- 4H-CSi, Cᵢ center, 4H polytype, charge -1, spin 1/2, about Cs symmetry, nucleus: C with 4 Si at 1.82 to 1.92 Å, 3.7 Å from the atom with the most spin, mean of 2 alike: PBEsol on HSE06 geometries isotropic ¹³C hyperfine coupling a 8.66 MHz, axial ¹³C hyperfine coupling b (A∥ = a + 2b) 2.15 MHz, net spin on the atom (in its Voronoi cell) 0.021 electrons